vdW-DF2 predicts that V₄WTa (Cmmm) has a DOS within ~0.2 eV of EF of 1.387 states/eV per atom.
HSE06 hybrid DFT gives Pt₄Ir (I4/m) (under uniaxial strain of -2% in the [110] direction) a DOS within ~0.2 eV of EF of 0.962 states/eV per atom, a strain energy of 3.835 meV per atom and a longitudinal stress in uniaxial tension (+) or compression (−) of -4.600 GPa.
r2SCAN meta-GGA gives Ga₃P₂As (Pmn2₁) (remark: without LO-TO splitting) a highest-frequency Γ mode without LO–TO splitting of 387 cm⁻¹.
HSE06 hybrid DFT predicts that TaGeAs (P3₂12) has a theoretical Eg of 0.00 eV.
PET-OMAD-S (machine-learned potential) gives Ba (Cmcm) (remark: without LO-TO splitting) a highest-frequency Γ mode without LO–TO splitting of 81 cm⁻¹.
HSE06 hybrid DFT predicts that SnCuLaS₃ (P2₁/m) (remark: doubtful: this method may have relaxed the cell to another structure than the given one) has a theoretical Eg of 2.28 eV.
r2SCAN meta-GGA gives InHg₂Y₃ (P4/mmm) a mean atomic volume of 25.8 Å3/atom.
r2SCAN meta-GGA gives Ca4SnN4 (P-1) a ρ of 3.719 g cm⁻³, an avg. NN distance rNN of 2.228 Å, a length of lattice vector a of 6.079 Å, a lattice parameter b of 6.089 Å, a c-axis lattice parameter of 9.159 Å and an average nearest-neighbor distance at the 4-coordinate Sn site of 2.108 Å.